Formula	Symmetry	Case	Theory	Remark	Result
Cu₂SiS₃	Cmc2₁	-	DD-r2SCANH with spin-orbit coupling	-	smallest vertical gap relative to the band gap E_g, both from DD-r2SCANH 0.23 eV
Zr2Nb2C3	C2/m	-	r2SCAN meta-GGA	-	cell volume per atom 13.8 Å^3/atom
Cs2SbBr5	I4mm	-	r2SCAN+rVV10	-	density 4.18 g/cm³; energy relative to competing phases 27 meV/atom; cohesive energy E_c 2.88 eV/atom
CdClF	R3̄m	-	r2SCAN+rVV10	-	net magnetic moment μ 0.00 μ_B/atom
MgNiO2	P4/mmm	-	Boltzmann equation in r2SCAN+U	-	coherence fraction κ_C/κ_L at room temperature (r2SCAN+U, BTE) 0.56 %; mean phonon Γ/ω at room temperature (r2SCAN+U BTE) 1.00 %
Lu₂CdO₄	Pnma	-	HSE06 hybrid DFT	-	computed E_g (direct) 3.39 eV
ScHf	Pmma	-	r2SCAN meta-GGA	-	density 8.03 g/cm³; energy relative to competing phases 53 meV/atom; cohesive energy E_c 5.17 eV/atom; electronic DOS g(E_F) 1.28 per eV per atom
ZrTaOs	Imma	(001) surface	r2SCAN meta-GGA	-	E_surf 2.92 J m-2
Ba3Fe3NbSi2O14	P321	-	r2SCAN+U	-	cell volume per atom 14.5 Å^3/atom
Y₂ScN₃	P3̄m1	-	ensemble Monte Carlo (on r2SCAN's valleys corrected by HSE06)	with imaginary phonons left out	Monte Carlo electron mobility along the field 850 cm²/(V s); electron ⟨v⟩ over the first 50 nm travelled at F = 300 kV/cm 3.29 10⁷ cm/s
Al2C4As2N2H16S7	C2/c	-	r2SCAN+rVV10	-	ΔE_f -0.40 eV/atom
Sc2Cu3Al5	Cmc21	-	r2SCAN meta-GGA	-	density 4.37 g/cm³; energy relative to competing phases 20 meV/atom; cohesive energy E_c 4.20 eV/atom; electronic DOS g(E_F) 0.37 per eV per atom